zirconium digermanide (ZrGe<sub>2</sub>) [Cmcm], Se<sub>i</sub> | r²SCAN | effective volume of one added selenium atom: 27.9 Å³ | change in total magnetic moment of the cell on adding one Se atom: 0.00 μB
Y<sub>5</sub>SnTe<sub>5</sub> [C2/m], Se<sub>i</sub> | r²SCAN+rVV10 (remark: with one Te atom pushed out of its site) | effective volume of one added selenium atom: 12.3 Å³
cubic nickel diphosphide [Pa-3], Se<sub>i</sub> | r²SCAN | effective volume of one added selenium atom: 28.5 Å³ | change in total magnetic moment of the cell on adding one Se atom: 0.00 μB
Zr<sub>2</sub>TiC<sub>2</sub> [C2/m], Se<sub>i</sub> | r²SCAN (remark: with one C atom pushed out of its site) | effective volume of one added selenium atom: 16.6 Å³
HfTi3N4 [Pm-3m], interstitial Se | r²SCAN (remark: with one N atom pushed out of its site) | effective volume of one added selenium atom: 24.8 Å³